Computed values

| Compound | System | Functional | Remark | O K-edge absorption onset shift relative to the same atom without the defect [eV] | Change in oxygen K-edge X-ray absorption centroid energy from that of the same atom without the defect [eV] |
|---|---|---|---|---|---|
| amorphous In-Ga-Zn oxide (In:Ga:Zn = 1:1:4) | O atom (of a hydroxyl; neighbours Zn at 2.04 Å (which has 5 O), Zn at 2.05 Å (4 O), In at 2.14 Å (5 O); H at 0.991 Å; 0.99 Å from the defect) at interstitial H (charge +1; as a hydroxyl; nearest metals In at 2.5 Å, Zn at 2.5 Å, Zn at 2.5 Å, Zn at 2.7 Å and In at 2.8 Å) | LAK with a full core hole on r2SCAN geometries | such values missed their lab check; a learned potential made the glass; includes a lasting rearrangement of the glass | 2.00 | 1.02 |
| amorphous In-Ga-Zn oxide (In:Ga:Zn = 3:1:2) | O atom (neighbours Ga at 1.87 Å (which has 4 O), In at 2.17 Å (5 O), In at 2.17 Å (5 O); 2.91 Å from the defect) at an O vacancy (charge +2; the missing O was bonded to 1 In, 1 Ga and 2 Zn; nearest metals Zn at 2.3 Å, In at 2.7 Å, Zn at 2.7 Å, Ga at 2.9 Å and Ga at 3.3 Å) | r2SCAN with half a core hole | such values missed their lab check; a learned potential made the glass | -0.14 | -0.39 |